r²SCAN gives CdAl4Sb4Te [R3m] a harmonic mean of the directional hole effective masses of 0.226 m₀. PBEsol predicts that Ti2RuNiSb2 [No. 122] has a harmonic mean of the directional hole effective masses of 0.773 m₀. TM predicts that Cs2CaSnO4 [P2/m] has a harmonic mean of the directional hole effective masses of 1.253 m₀. AM05 gives BaLaNS [No. 29] a harmonic mean of the directional hole effective masses of 1.861 m₀. PBEsol gives SnNb2O6 [C2/c] (-2.4% uniaxial strain along [100]) a harmonic mean of the directional hole effective masses of 0.812 m₀, a strain energy E_s of 3.335 meV atom⁻¹ and a tension-positive uniaxial stress of -3.158 GPa. PBEsol+D3(BJ) gives Au3AsS4 [No. 31] (remark: doubtful: the gap is so narrow that the bands may be inverted) a harmonic mean of the directional hole effective masses of 0.383 m₀. rev-vdW-DF2 gives Mo3SSe5 [Cm] (+0.75% biaxial strain in the (001) plane) a harmonic mean of the directional hole effective masses of 0.961 m₀, a strain energy E_s of 0.671 meV atom⁻¹ and an average in-plane normal stress (+ tensile, − compressive) of 0.860 GPa. r²SCAN predicts that Al3InP4S12Se4 [No. 1] has a harmonic mean of the directional hole effective masses of 0.993 m₀ and a median optical excitation energy of 6.306 eV. rVV10 gives C14H16Cl2N2O6 [No. 2] (remark: doubtful) a harmonic mean of the directional hole effective masses of 4.335 m₀. PBEsol predicts that BaSrO4 [No. 12] (remark: doubtful) has a harmonic mean of the directional hole effective masses of 2.595 m₀. r²SCAN predicts that In2AlN3 [P3m1] (+1.5% uniaxial strain along [0001]) has a harmonic mean of the directional hole effective masses of 0.326 m₀. r²SCAN predicts that wadsleyite (Mg2SiO4) [No. 74] (+1.2% biaxial strain in the (001) plane) (remark: doubtful) has a harmonic mean of the directional hole effective masses of 2.314 m₀. r2SCAN+D3(BJ) predicts that HfSn2S2Se4 [Cm] has a harmonic mean of the directional hole effective masses of 0.542 m₀. GLLB-SC predicts that C5N4 [R3c] (remark: doubtful) has a harmonic mean of the directional hole effective masses of 5.013 m₀. r²SCAN predicts that In3Al4As4P3 [No. 160] has a harmonic mean of the directional hole effective masses of 0.262 m₀. LDA gives K4HgP2 [No. 166] (remark: doubtful) a harmonic mean of the directional hole effective masses of 2.179 m₀. r²SCAN gives PbHg4S3Se2 [No. 44] a harmonic mean of the directional hole effective masses of 0.167 m₀. PBEsol gives Na2Li2CaBi2 [No. 166] (remark: doubtful) a harmonic mean of the directional hole effective masses of 0.117 m₀. r²SCAN predicts that Ca2Sc2O5 [No. 123] (remark: doubtful) has a harmonic mean of the directional hole effective masses of 1.166 m₀. EV93 gives Zn2HgSe3 [P1] (on the lattice of Zn2HgS3) a harmonic mean of the directional hole effective masses of 0.599 m₀. r²SCAN predicts that TlIBr6 [No. 166] (remark: doubtful) has a harmonic mean of the directional hole effective masses of 1.346 m₀. r²SCAN predicts that LiTlBr2Cl2 [No. 8] (remark: doubtful) has a harmonic mean of the directional hole effective masses of 1.245 m₀. PBEsol predicts that Rb2GeClBr5 [I4mm] (on the lattice of Cs2GeClBr5) (remark: doubtful) has a harmonic mean of the directional hole effective masses of 1.151 m₀. HSE06+D3(BJ) gives C21H12OTe2 [No. 13] a harmonic mean of the directional hole effective masses of 1.373 m₀.